Calculated properties

NiAs-type CrSb; DFT (PBE); density 7.11 g/cm³; energy above competing phases 55 meV/atom; cohesive energy 3.35 eV/atom; states at Fermi level 0.38 per eV per atom; vs observed: density = 7.11 g/cm³